## YbOBr (P4/nmm, no. 129), at T = 600 K
r2SCAN+rVV10 results
size of cubic forces relative to harmonic forces in per cent for classical thermal motion: 21
4ph percentage of the scattering rate of heat-carrying modes: 20
coherence contribution to lattice thermal conductivity in percent: 5

## BaCo4Sb2O12 (I4/m), at 300 K
r2SCAN+U results
size of cubic forces relative to harmonic forces in per cent for classical thermal motion: 12
4ph percentage of the scattering rate of heat-carrying modes: 6
coherence contribution to lattice thermal conductivity in percent: 3

## BAsO3 (P2_1/c, no. 14), at T = 300 K
r2SCAN+rVV10 results
size of cubic forces relative to harmonic forces in per cent for classical thermal motion: 13
4ph percentage of the scattering rate of heat-carrying modes: 21
coherence contribution to lattice thermal conductivity in percent: 12

## LaHICl (P63mc), at 300 K
r2SCAN+rVV10 results
size of cubic forces relative to harmonic forces in per cent for classical thermal motion: 20
4ph percentage of the scattering rate of heat-carrying modes: 7
coherence contribution to lattice thermal conductivity in percent: 1

## Cu3In3O8 (P21/c), at 600 K
r²SCAN results
size of cubic forces relative to harmonic forces in per cent for classical thermal motion: 24
4ph percentage of the scattering rate of heat-carrying modes: 10
coherence contribution to lattice thermal conductivity in percent: 17

## Ni4ZnO5 (C2/m, no. 12), at T = 300 K
r2SCAN+U results
size of cubic forces relative to harmonic forces in per cent for classical thermal motion: 17
4ph percentage of the scattering rate of heat-carrying modes: 8
coherence contribution to lattice thermal conductivity in percent: 3

## CuYBaTe3 (Cmcm, no. 63), at T = 600 K
r2SCAN+rVV10 results
size of cubic forces relative to harmonic forces in per cent for classical thermal motion: 30
4ph percentage of the scattering rate of heat-carrying modes: 21
coherence contribution to lattice thermal conductivity in percent: 22

## GaN (P4_2/mnm, no. 136), at T = 300 K
r²SCAN results
size of cubic forces relative to harmonic forces in per cent for classical thermal motion: 14
4ph percentage of the scattering rate of heat-carrying modes: 5
coherence contribution to lattice thermal conductivity in percent: 0.00

## Ca3RuO6 (P21/c), at 300 K
r²SCAN results
size of cubic forces relative to harmonic forces in per cent for classical thermal motion: 17
4ph percentage of the scattering rate of heat-carrying modes: 13
coherence contribution to lattice thermal conductivity in percent: 18

## ZrSrSe3 (Pnma, no. 62), at T = 300 K
r2SCAN+rVV10 results
size of cubic forces relative to harmonic forces in per cent for classical thermal motion: 19
4ph percentage of the scattering rate of heat-carrying modes: 9
coherence contribution to lattice thermal conductivity in percent: 13

## ZrSc3O6 (P2_1/m, no. 11), at T = 600 K
r²SCAN results
size of cubic forces relative to harmonic forces in per cent for classical thermal motion: 19
4ph percentage of the scattering rate of heat-carrying modes: 6
coherence contribution to lattice thermal conductivity in percent: 18

## Nb2ZnBa3O9 (P-3m1, no. 164), at T = 600 K
r²SCAN results
size of cubic forces relative to harmonic forces in per cent for classical thermal motion: 20
4ph percentage of the scattering rate of heat-carrying modes: 15
coherence contribution to lattice thermal conductivity in percent: 31

## KAlBr4 (Pnna), at 300 K
r2SCAN+rVV10 results
size of cubic forces relative to harmonic forces in per cent for classical thermal motion: 21
4ph percentage of the scattering rate of heat-carrying modes: 25
coherence contribution to lattice thermal conductivity in percent: 40

## Be2Zn2K2Si3O11 (Imma, no. 74), at T = 600 K
r²SCAN results
size of cubic forces relative to harmonic forces in per cent for classical thermal motion: 20
4ph percentage of the scattering rate of heat-carrying modes: 28
coherence contribution to lattice thermal conductivity in percent: 44

## Y2CuP2O (C2/m), at 300 K
r²SCAN results
size of cubic forces relative to harmonic forces in per cent for classical thermal motion: 17
4ph percentage of the scattering rate of heat-carrying modes: 9
coherence contribution to lattice thermal conductivity in percent: 6

## Ba3SiS5 (Pnma), at 300 K
r2SCAN+rVV10 results
size of cubic forces relative to harmonic forces in per cent for classical thermal motion: 18
4ph percentage of the scattering rate of heat-carrying modes: 7
coherence contribution to lattice thermal conductivity in percent: 15